According to MS0, LaRh2Si2C in I4/mmm has a computed bandgap energy of 0.0 eV.
At the HSE03 level, FeN in I4/mmm shows a computed bandgap energy of 0.0 eV.
According to DFT-HSE06, Ga4P3Bi in R3m has a computed bandgap energy of 0.0 eV.
According to GW (G0W0@HSE06), BiN2F5 in Immm has a computed bandgap energy of 7.0 eV.
According to PBEsol+U, AgZnAlTe3 in Cm has a computed bandgap energy of 0.7 eV.
According to DFT-HSE06, Ru5Si in P2/m has a computed bandgap energy of 0.0 eV.
According to DFT-HSE06, AlZnTa4N2 in P-6m2 has a computed bandgap energy of 0.0 eV.
According to HSEsol, ZnHf5 in P4/mmm has a computed bandgap energy of 0.0 eV.
According to DFT-r2SCAN, AlGaN2 in P3m1 (+2.4% biaxial strain parallel to (10-10), zero out-of-plane strain) has a computed bandgap energy of 2.9 eV.
According to r2SCAN0, BeCdSe2 in Pmc21 has a computed bandgap energy of 3.5 eV.
At the AM05 level, Ni7Co in Fm-3m shows a computed bandgap energy of 0.0 eV.
According to DFT-PBEsol, NiZnAl in Pmmm has a computed bandgap energy of 0.0 eV.
At the HSE12 level, Ag2HgSe4 in I41/a shows a computed bandgap energy of 0.6 eV.
According to B1WC, B2BrI5 in Pm (pressurized to 2 GPa) has a computed bandgap energy of 3.4 eV.
According to optB86b-vdW+U, half-Heusler BiPtEr (under biaxial strain of +2% in the (001) plane) has a computed bandgap energy of 0.0 eV.
At the DD-r2SCANH level, Zr2Li3NaSe6 in C2 shows a computed bandgap energy of 2.1 eV.
At the DFT-r2SCAN level, Cd4CsP2As in P4/mmm shows a computed bandgap energy of 0.9 eV.
According to DFT (LDA), AlSc4YN6 in P-3m1 has a computed bandgap energy of 0.0 eV.
At the HSE12s level, Zr2AsP in R3m shows a computed bandgap energy of 0.0 eV.
At the DFT-HSE06 level, V4Mo in P-1 shows a computed bandgap energy of 0.0 eV.
According to DFT-r2SCAN, Zn2MgSeTe2 in Imm2 (applied [100]–[010] shear of +4.5%) has a computed bandgap energy of 2.1 eV.
According to DFT-r2SCAN, chalcopyrite SnZnAs2 in I-42d has a computed bandgap energy of 0.3 eV. When it is measured, the band gap is 0.67 eV.
At the DFT-HSE06 level, Ca2SF2 in I4/mmm shows a computed bandgap energy of 4.4 eV.
At the DFT-HSE06 level, ZnHg3CdS5 in R3m shows a computed bandgap energy of 0.9 eV.